{"compound": "gaseous dimanganese decacarbonyl (Mn2(CO)10)", "system": "Mn atom (bonded to 5 C and Mn; one of 2 alike), gas phase, single molecule", "method": "PBEsol ΔSCF on r2SCAN+rVV10 geometries", "remark": "its lab check passed, but lacked some of these elements; less sure for a transition metal in a compound", "core-level Mn 2p3/2 binding-energy shift (relative to Mn bonded to 8 C in gaseous Mn(MeCp)(CO)3) [eV]": 0.79}
{"compound": "otherwise H-passivated Si(110) surface", "system": "reaction GeH3Cl(g) → GeH3* + Cl* (dissociative adsorption) at two bonded surface atoms (bare Si and bare Si), 1.25 nm² simulation cell", "method": "transition-state theory on rev-vdW-DF2//r2SCAN+rVV10", "remark": "r2SCAN+rVV10 missed its lab check on barriers", "log10 of the number of barrier crossings per second per free site from the gas at 1 Torr, 400 °C": 4.0, "log10 of the number of barrier crossings per second per free site from the gas at 1 Torr, 600 °C": 3.5, "log10 of the number of barrier crossings per second per free site from the gas at 1 Torr, 800 °C": 3.2, "log10 of the number of barrier crossings per second per free site from the gas at 1 Torr, 1000 °C": 3.0, "log10 of the rate constant in s⁻¹ from the adsorbed state at 400 °C": 11.7, "log10 of the rate constant in s⁻¹ from the adsorbed state at 600 °C": 11.8}
{"compound": "bond-switching model of amorphous SiO2 at normal density", "system": "one H2O molecule, at the minimum-energy site of one simulation cell, centre 2.32 Å from the closest atom of the guest-free glass, closest contact H···O = 1.85 Å", "method": "r2SCAN+rVV10", "remark": "not checked against measurements; the glass is a bond-switching model", "solution energy (relative to the free gas, negative if bound) [eV]": -0.61, "solution-energy zero-point correction ΔE_ZPE [eV]": 0.14}
{"compound": "Σ15 (5-12)[11-2] symmetric tilt grain boundary in fcc Rh", "method": "DFT (PBEsol)", "remark": "not checked against measurements", "ideal work of separation [J m-2]": 4.31}
{"compound": "nitrogen substituting for oxygen in amorphous indium gallium zinc oxide (In:Ga:Zn = 4:1:1)", "system": "q = 0, bond distances in Å: N-Ga 1.90, N-Ga 1.90, N-In 2.15", "method": "DFT (r2SCAN)", "remark": "a learned potential made the glass", "AIM charge q(N) of that atom [e]": -1.15}
{"compound": "bare Ru(0001)", "system": "reaction hexyne → C6H9* + H* (by C-H scission; hexyne = 3-hexyne), 1.01 nm² cell", "method": "optB88-vdW//r2SCAN+rVV10", "remark": "r2SCAN+rVV10 missed its lab check on barriers", "ΔE‡ (from the adsorbed state) [eV]": 0.42, "transition-state energy referenced to the reactants at infinite separation [eV]": -2.62}
{"compound": "wurtzite zinc(II) oxide", "system": "C-for-O substitution (C_O), charge +1, spin 3/2, about C3v symmetry, nucleus: Zn with 4 O at 1.96 to 1.99 Å, 3.81 Å from the atom with the most spin, mean of 6 alike", "method": "PBEsol on HSE06 geometries", "remark": "this charge is never the stable one; the sign means little, as η is near 1", "⁶⁷Zn quadrupolar coupling constant C_Q [MHz]": 3.75}
{"compound": "clean W(110) compared with amorphous SiO2 with an OH density of 4.1 nm⁻²", "system": "initial uptake of tetrakis(dimethylamido)zirconium after the inhibitor bis(dimethylamino)dimethylsilane (100 Pa; a layer with a one-molecule gap in each cell wherever it stays), precursor pressure of 10 Pa", "method": "transition-state theory on rev-vdW-DF2//r2SCAN+rVV10 (no better than guessing on published processes)", "remark": "this method missed its lab check on sticking probabilities; first steps on ideal surfaces, not a film's selectivity; one patch of a glass that a learned potential made; the slab has a lower form; this approach missed its lab check on selectivity; uptake on SiO2 may be too high; uptake on W(110) may be too high", "log10 of the W(110)/SiO2 uptake rate ratio at 150 °C": 0.0, "log10 of the W(110)/SiO2 uptake rate ratio at 250 °C": 0.0}